Simulation summary

According to r²SCAN+rVV10, cubic Cs2NaAsBr6 [Fm-3m] (anion: Br) has an energy of hydrolysis to HBr of 0.70 eV per H₂O.